{"compound": "Ca7YCr7SiO32", "space_group": "I222", "method": "r²SCAN+U", "density [g/cm³]": 3.27, "energy above competing phases [meV/atom]": 32}
{"compound": "Lu4Co7Ga", "space_group": "P-3m1", "method": "r2SCAN", "density [g/cm³]": 10.76, "energy above competing phases [meV/atom]": 6, "cohesive energy [eV/atom]": 4.70, "states at Fermi level [per eV per atom]": 0.67}
{"compound": "MgFe2Ir4Al", "space_group": "P4/mmm", "method": "r2SCAN", "density [g/cm³]": 14.08, "energy above competing phases [meV/atom]": -2, "cohesive energy [eV/atom]": 5.88, "states at Fermi level [per eV per atom]": 0.15}
{"compound": "NaSnSi3P4", "space_group": "C2/m", "method": "r²SCAN+rVV10", "density [g/cm³]": 2.89, "energy above competing phases [meV/atom]": 17, "cohesive energy [eV/atom]": 3.96}
{"compound": "In27Bi25O", "space_group": "P1", "method": "r²SCAN+rVV10", "density [g/cm³]": 8.68, "energy above competing phases [meV/atom]": 37, "cohesive energy [eV/atom]": 2.66, "states at Fermi level [per eV per atom]": 0.25}
{"compound": "TiP-type ZrAs", "method": "r2SCAN", "density [g/cm³]": 6.73, "energy above competing phases [meV/atom]": -221, "cohesive energy [eV/atom]": 5.61, "states at Fermi level [per eV per atom]": 0.34}
{"compound": "RhAuSn2", "space_group": "P21/m", "method": "r2SCAN", "density [g/cm³]": 11.23, "energy above competing phases [meV/atom]": 149, "cohesive energy [eV/atom]": 4.03, "states at Fermi level [per eV per atom]": 0.44}
{"compound": "MoPoO5", "space_group": "P21/c", "method": "r2SCAN", "density [g/cm³]": 6.70, "cohesive energy [eV/atom]": 4.79}
{"compound": "TaNb", "space_group": "P42/mmc", "method": "r2SCAN", "density [g/cm³]": 12.28, "energy above competing phases [meV/atom]": 76, "cohesive energy [eV/atom]": 7.12, "states at Fermi level [per eV per atom]": 0.94}
{"compound": "Fe2O3", "space_group": "C2/m", "experimental value": "Fe2O3 (α, R-3c): density = 5.24 g/cm³ (mineral)", "method": "r²SCAN+U+rVV10", "density [g/cm³]": 4.82, "energy above competing phases [meV/atom]": 57}
{"compound": "Ag2CuSbS4", "space_group": "I-42m", "method": "r2SCAN", "density [g/cm³]": 4.91, "energy above competing phases [meV/atom]": 33, "cohesive energy [eV/atom]": 3.20}
{"compound": "BaCuInS3", "space_group": "Cmcm", "method": "r²SCAN+rVV10", "density [g/cm³]": 5.22, "energy above competing phases [meV/atom]": 30, "cohesive energy [eV/atom]": 4.27}
{"compound": "Zr4C3As", "space_group": "P63/mmc", "method": "r2SCAN", "density [g/cm³]": 6.70, "cohesive energy [eV/atom]": 7.14, "states at Fermi level [per eV per atom]": 0.23}
{"compound": "CsPaAs2", "space_group": "R-3m", "method": "r²SCAN+rVV10", "density [g/cm³]": 6.51, "energy above competing phases [meV/atom]": -51, "cohesive energy [eV/atom]": 4.43}
{"compound": "Mn5CuSb3", "space_group": "P4/nmm", "method": "r2SCAN", "density [g/cm³]": 7.00, "energy above competing phases [meV/atom]": 64, "cohesive energy [eV/atom]": 3.21, "states at Fermi level [per eV per atom]": 0.50}
{"compound": "MgPd2Ga", "space_group": "P4/mmm", "method": "r2SCAN", "density [g/cm³]": 8.43, "energy above competing phases [meV/atom]": 27, "cohesive energy [eV/atom]": 3.87, "states at Fermi level [per eV per atom]": 0.36}
{"compound": "K3VO3(O2)", "space_group": "Cm", "method": "r2SCAN", "density [g/cm³]": 2.72, "energy above competing phases [meV/atom]": 77, "cohesive energy [eV/atom]": 4.42}
{"compound": "Mo4AgB4Sb", "space_group": "P2221", "method": "r2SCAN", "density [g/cm³]": 8.44, "energy above competing phases [meV/atom]": 67, "cohesive energy [eV/atom]": 5.62, "states at Fermi level [per eV per atom]": 0.34}
{"compound": "LiYMg6", "space_group": "P-43m", "method": "r2SCAN", "density [g/cm³]": 2.10, "energy above competing phases [meV/atom]": 69, "cohesive energy [eV/atom]": 2.00, "states at Fermi level [per eV per atom]": 0.50}
{"compound": "Sr3Ni6As2P4", "space_group": "Immm", "method": "r2SCAN", "density [g/cm³]": 5.69, "energy above competing phases [meV/atom]": 50, "cohesive energy [eV/atom]": 4.33, "states at Fermi level [per eV per atom]": 0.60}
{"compound": "Ba5Sc2Nb14O23F2", "space_group": "I4/mmm", "method": "r2SCAN", "density [g/cm³]": 6.53, "energy above competing phases [meV/atom]": 36, "cohesive energy [eV/atom]": 6.63, "states at Fermi level [per eV per atom]": 0.15}
{"compound": "LiFeTiO4", "space_group": "Pnma", "method": "r²SCAN+U", "density [g/cm³]": 3.82, "energy above competing phases [meV/atom]": 107}
{"compound": "Mg8Ni15PdO24", "space_group": "Cmm2", "method": "r²SCAN+U", "density [g/cm³]": 5.83, "energy above competing phases [meV/atom]": 32}
{"compound": "zinc blende GaAs", "space_group": "F-43m", "experimental value": "density = 5.32 g/cm³ (zincblende, 300 K), cohesive energy = 3.26 eV per atom (printed per chemical bond, four bonds per atom pair)", "method": "r2SCAN", "density [g/cm³]": 5.27, "energy above competing phases [meV/atom]": -451, "cohesive energy [eV/atom]": 3.30}